| crystal | symmetry | case | method | remark | defect formation enthalpy ΔH_f [eV] |
|---|---|---|---|---|---|
| Ga6PSb5 | Pm | neutral vacancy on the Sb sublattice (VSb) (site 2 of 5), 24-site supercell, all Δμ = 0 relative to the elemental phases | optB88-vdW | doubtful: it includes the strain energy of another functional's geometry | 2.01 |
| CaZnSbH | P3m1 | neutral vacancy on the Sb sublattice (VSb), 36-site supercell, all Δμ = 0 relative to the elemental phases | r²SCAN+D3(BJ)+SOC | doubtful | 2.86 |
| La6Rh2CoAu | R3 | neutral vacancy on the Rh sublattice (VRh) (next to 1 Au and 6 La), 30-site supercell, all Δμ = 0 relative to the elemental phases | GGA-PBEsol | - | 1.54 |
| Cr3GaHfSe8 | R3m | neutral H interstitial defect (H_i), 26-site supercell, all Δμ = 0 relative to the elemental phases | TM | doubtful: it includes the strain energy of another functional's geometry | 0.83 |
| MoRh4Pt4 | I4/mmm | neutral Rh antisite on the Pt site (RhPt), 27-site supercell, all Δμ = 0 relative to the elemental phases | r²SCAN | - | 0.02 |
| ScGeNbO6 | P42nm | neutral Ge-on-Nb antisite, 36-atom cell, from the pure elements | GGA-PBEsol | doubtful | 5.52 |
| ZrIr2Pd | P4/mmm | neutral Pd vacancy, 32-atom cell, from the pure elements | MACE-MPA-0 (machine-learned potential) | - | 2.50 |
| Ti2TaNbC4 | Pmmm | neutral vacancy on the Ti sublattice (VTi), 32-site supercell, all Δμ = 0 relative to the elemental phases | GGA-PBEsol | - | 6.85 |
| Bi2O2ClBr | - | neutral vacancy on the Br sublattice (VBr) in a sheet, 24-atom simulation cell, biaxially strained in-plane by -2%, relative to the pure elements | WC | doubtful: it includes the strain energy of another functional's geometry | 2.99 |
| InGa3AlSb5 | P1 | neutral Al-on-Ga antisite (site 1 of 3), 30-atom cell, from the pure elements | r²SCAN | doubtful: it includes the strain energy of another functional's geometry | -0.08 |
| Cs2LiYI6 | Fm-3m | neutral Li vacancy, 40-atom cell, from the pure elements | r²SCAN | - | 3.26 |
| W2Se3Te | P3m1 | neutral Se antisite on the Te site (SeTe) (site 1 of 2), 36-site supercell, all Δμ = 0 relative to the elemental phases | SevenNet-0 (machine-learned potential) | doubtful: it includes the strain energy of another functional's geometry | -0.94 |
| SrCa3Zn8 | P3m1 | neutral Sr antisite on the Ca site (SrCa) (next to 3 Ca, 1 Sr and 12 Zn), 36-site supercell, all Δμ = 0 relative to the elemental phases | vdW-DF3-opt1 | doubtful: it includes the strain energy of another functional's geometry | 0.22 |
| Al3P2As | P-4m2 | neutral vacancy on the Al sublattice (VAl) (site 4 of 4), 48-site supercell, all Δμ = 0 relative to the elemental phases | MACE-MPA-0 (machine-learned potential) | - | 3.54 |
| Ta2Mo2Se7Te | Pm | neutral Mo antisite on the Ta site (MoTa) (next to 4 Se and 2 Te), 24-site supercell, all Δμ = 0 relative to the elemental phases | r²SCAN+D3(BJ) | - | 0.34 |
| La6AsP2Se3 | C2/m | neutral P antisite on the Se site (PSe) (site 1 of 2), 36-site supercell, all Δμ = 0 relative to the elemental phases | r²SCAN | - | 0.89 |
| CsAgPbF6 | P312 | neutral vacancy on the F sublattice (VF), 27-site supercell, all Δμ = 0 relative to the elemental phases | SOGGA | doubtful: it includes the strain energy of another functional's geometry | 2.58 |
| SrAlSi2 | P-3m1 | neutral vacancy on the Sr sublattice (VSr), 32-site supercell, all Δμ = 0 relative to the elemental phases | PET-OMAD-S (machine-learned potential) | - | 3.03 |
| SnSTe | R3m | neutral vacancy on the S sublattice (VS) (site 2 of 2), 24-site supercell, all Δμ = 0 relative to the elemental phases | r²SCAN | - | 1.28 |
| InAl4As3Sb2 | Cm | neutral In antisite on the As site (InAs) (site 2 of 3), 30-site supercell, all Δμ = 0 relative to the elemental phases | HSE | doubtful: it includes the strain energy of another functional's geometry | 3.69 |
| NbPtGe | P-6m2 | neutral Pt antisite on the Ge site (PtGe), 36-site supercell, all Δμ = 0 relative to the elemental phases | GGA-PBEsol | - | -0.73 |
| NiAg5Cu6Sn4 | Pm | neutral vacancy on the Ag sublattice (VAg) (site 4 of 5), 32-site supercell, all Δμ = 0 relative to the elemental phases | GGA-PBEsol | - | 0.37 |
| Ba2In7Al | P-4m2 | neutral vacancy on the Ba sublattice (VBa), 30-site supercell, all Δμ = 0 relative to the elemental phases | r²SCAN+SOC | doubtful: it includes the strain energy of another functional's geometry | 3.07 |
| MgVI4 | - | neutral vacancy on the I sublattice (v_I) (next to 1 Mg and 2 V) in a sheet, 36-site supercell, all Δμ = 0 relative to the elemental phases | HSE | - | 3.34 |